Computed values

When a neutral Nb-on-Ru antisite in NbRuIr2 (P4/mmm) (32-atom cell, from the pure elements) is calculated with PBEsol, the defect formation energy is 0.21 eV. We ran WC on a neutral Bi interstitial in Mg2BiN (R-3m) (28-atom cell, from the pure elements) (remark: doubtful: it includes the strain energy of another functional's geometry) and found that its defect formation energy is 5.76 eV. We ran rMS-RPBEl on a neutral vacancy on the Ga sublattice (site 1 of 2) in Al2 Ba1 Ga2 Sr1 (P4mm, tetragonal) (24-atom cell, from the pure elements) (remark: doubtful: it includes the strain energy of another functional's geometry) and found that its defect formation energy is 1.99 eV. We ran r2SCAN on a neutral Ag antisite on the Pt site in Ag1 F6 Pt1 (R-3, rhombohedral) (32-atom cell, from the pure elements) (remark: doubtful) and found that its defect formation energy is 2.03 eV. When a neutral Nb antisite on the Co site (site 2 of 2) in Co8 Nb2 Ta1 Ti1 (P-4m2, tetragonal) (24-atom cell, from the pure elements) is calculated with MACE-MPA-0 (machine-learned potential), the defect formation energy is 0.84 eV. We ran HSE06 on a neutral Cd antisite on the Zn site (site 2 of 2) in Cd1 Mg1 O8 Zn6 (P3m1, trigonal) (32-atom cell, from the pure elements) (remark: doubtful: it includes the strain energy of another functional's geometry) and found that its defect formation energy is 1.45 eV. We ran PBEsol on a neutral Ge-on-Fe antisite in YFeGe2 (R-3m) (32-atom cell, from the pure elements) (remark: not the ground state; doubtful) and found that its defect formation energy is 0.91 eV. When a neutral Sr vacancy in Sr2CaAu2 (P4/mbm) (40-atom cell, from the pure elements) is calculated with r2SCAN, the defect formation energy is 1.86 eV. When a neutral vacancy on the Se sublattice (site 4 of 4) in Nb1 S2 Se2 W1 (P3m1, trigonal) (48-atom cell, from the pure elements) is calculated with LDA (remark: doubtful: it includes the strain energy of another functional's geometry), the defect formation energy is 2.29 eV. We ran MACE-MPA-0 (machine-learned potential) on a neutral vacancy on the Sb sublattice (5-fold site) in Ca2 In1 Rh4 Sb3 (P-4m2, tetragonal) (30-atom cell, from the pure elements) and found that its defect formation energy is 3.29 eV. When a neutral Hf antisite on the Co site in Co1 Hf1 In1 Pt1 (R3m, rhombohedral) (32-atom cell, from the pure elements) is calculated with r2SCAN (remark: doubtful: it includes the strain energy of another functional's geometry), the defect formation energy is 2.20 eV. We ran PBEsol on a neutral vacancy on the C sublattice (next to 3 Hf and 3 Ti) in C2 Hf2 N1 Ti1 (P3m1, trigonal) (24-atom cell, from the pure elements) and found that its defect formation energy is 1.41 eV. We ran MACE-MPA-0 (machine-learned potential) on a neutral vacancy on the Ru sublattice (next to 4 Al, 1 Ta and 3 Ti) in Al3 Ru6 Ta2 Ti1 (P-3m1, trigonal) (36-atom cell, from the pure elements) and found that its defect formation energy is 2.67 eV. We ran r2SCAN on neutral interstitial Ba in B2 Ba1 Ir1 Rh1 (I-4m2, tetragonal) (25-atom cell, from the pure elements) and found that its defect formation energy is 4.15 eV. When a neutral Ta antisite on the Sn site in Sn2 Ta1 (I4/mcm, tetragonal) (24-atom cell, Sn-rich) is calculated with r2SCAN+rVV10, the defect formation energy is 1.17 eV. We ran MACE-MPA-0 (machine-learned potential) on a neutral Y antisite on the Ca site in Ca1 Ge2 Pd5 Y1 (P4/mmm, tetragonal) (36-atom cell, from the pure elements) and found that its defect formation energy is -1.06 eV.